Calculated properties

- 2H-molybdenum ditelluride, two-dimensional crystal, 3 layers: DFT (LDA) ionization potential 4.91 eV [experiment: MoTe2 (P63/mmc): ionisation energy = 4.9 eV ((0001) face, photoemission)]
- WMoSeTe3 [P21/m], sheet, 1 layer: r2SCAN+rVV10 (remark: doubtful) ionization potential 4.91 eV
- GaBAs2 [P3m1], (11-20) surface, 7.4 Å film: DFT-PBE ionization potential 5.05 eV
- CaMoO4, (001) film, about 8 Å thick: HSE06@PBE ionization potential 8.62 eV
- LiSbTe₂ (100) [#113], 7.3 Å film: rev-vdW-DF2 ionization potential 5.20 eV
- O₆SnSr₂Ti (100) [#87], 8.4 Å film: DFT-PBEsol ionization potential 6.24 eV
- CaCdCl4 [C2/m], sheet, 2 layers: HSE06@PBE ionization potential 8.98 eV
- In₃N₆Sc₂Y (100) [#12], 7.0 Å film: DFT-PBEsol ionization potential 4.33 eV
- O₅TaV (010) [#11], 3.7 Å film: r2SCANh ionization potential 7.76 eV
- GaInSeTe [#160], two-dimensional crystal, 1 layer: r2SCAN+D3(BJ) (remark: doubtful) ionization potential 5.61 eV
- LiS₂Sb (001) [#15], 8.2 Å film: PBE+D3(BJ) ionization potential 4.33 eV
- AsGaInN (112̄0) [#156], 3.6 Å film: DFT-PBEsol ionization potential 5.17 eV
- orthorhombic dicalcium germanide (010), 7.2 Å film: DFT-r2SCAN ionization potential 3.26 eV
- In₅P₃Sb₂ (112̄0) [#160], 4.3 Å film: DFT-r2SCAN ionization potential 5.34 eV
- cubic aluminium phosphide (110), 5.8 Å film: DFT-PBE ionization potential 5.58 eV
- MoS₂Se₂W [#8], two-dimensional crystal, 1 layer: DFT (LDA) ionization potential 5.72 eV